compound & case & theory & remark & Ir 4f7/2 core-level binding energy (CLBE, Fermi-level reference, aligned to one measured peak) [eV] & EB(Ir 4f7/2) − EB(substrate Ir 4f7/2) [eV] \\
\hline
bare Ir(111) & surface Ir atom (bonded to 9 Ir, and to Mg of the adsorbate; level with the adsorbate-free surface's top heavy atom; one of 2 alike) beside intact adsorbed MgCp2, coverage 0.98 per nm² & PBEsol ΔSCF on r²SCAN+rVV10 geometries & its lab check passed, but had no case like this; partly dissociated, with a bond stretched by over 18% & 60.28 & -0.53 \\